Calculated properties

Formula  System  Method  Remark  ⁷⁵As hyperfine principal component A_1 (ordered by increasing magnitude) [MHz]  Principal HFCC A(⁷⁵As), intermediate in magnitude [MHz]  Principal HFCC A(⁷⁵As), greatest in magnitude [MHz]
GaAs (gallium(III) arsenide)  missing Ga atom next to Ga-site Sn, charge -1, spin 1/2, about C1 symmetry, nucleus: As with 3 Ga at 2.42 to 2.45 Å, 3.65 Å from the atom with the most spin  hybrid DFT (HSE06)  probably depends on the cell's size; sensitive to the k-mesh; the isotropic part lacks core polarization; in a test radical the isotropic part was over 25% off the all-electron value  97.9  99.7  152